DFT results

Calculations on TiSnSi2O8 (P3m1) with WC (remark: doubtful: it includes the strain energy of another functional's geometry) yield an energy of mixing from TiSi3O8 and TiSn3O8 in the P3m1 structure of 1.574 meV/atom.